{"compound": "HfAl3", "space_group": "#139", "system": "native Al interstitial, aluminum split-interstitial pair centered on an aluminum lattice site, approx. ⟨001⟩-oriented, Strukturbericht D0_22", "method": "RPBE + dilute-defect thermodynamics with r2SCAN vibrations", "remark": "not checked against measurements", "log10 of the equilibrium concentration per lattice site at 400 °C (stoichiometric crystal)": -7.6, "log10 of the equilibrium concentration per lattice site at 400 °C (0.2 at.% excess Al)": -5.0, "log10 of the equilibrium concentration per lattice site at 400 °C (0.2 at.% excess Hf)": -9.0}
{"compound": "NiSi2", "space_group": "#225", "system": "native Ni interstitial, non-split, open-site interstitial, lowest E_f of those found", "method": "PBEsol + dilute-defect thermodynamics with r2SCAN vibrations", "remark": "not checked against measurements; which defect holds an off-stoichiometry is unsure", "log10 of the equilibrium concentration per lattice site at 400 °C (stoichiometric crystal)": -12.8, "log10 of the equilibrium concentration per lattice site at 400 °C (0.2 at.% excess Ni)": -10.7, "log10 of the equilibrium concentration per lattice site at 400 °C (0.2 at.% excess Si)": -15.8}
{"compound": "Al2Cu", "space_group": "#140", "system": "native Cu interstitial, non-split, open-site interstitial, lowest E_f of those found", "method": "r2SCAN + dilute-defect thermodynamics with r2SCAN vibrations", "remark": "not checked against measurements", "log10 of the equilibrium concentration per lattice site at 400 °C (stoichiometric crystal)": -8.0, "log10 of the equilibrium concentration per lattice site at 400 °C (0.2 at.% excess Al)": -9.4, "log10 of the equilibrium concentration per lattice site at 400 °C (0.2 at.% excess Cu)": -6.6}
{"compound": "ZrSi", "space_group": "#63", "system": "native Zr interstitial, non-split, open-site interstitial, lowest E_f of those found", "method": "r2SCAN + dilute-defect thermodynamics with r2SCAN vibrations", "remark": "not checked against measurements", "log10 of the equilibrium concentration per lattice site at 400 °C (stoichiometric crystal)": -64.2, "log10 of the equilibrium concentration per lattice site at 400 °C (0.2 at.% excess Si)": -74.2, "log10 of the equilibrium concentration per lattice site at 400 °C (0.2 at.% excess Zr)": -50.1}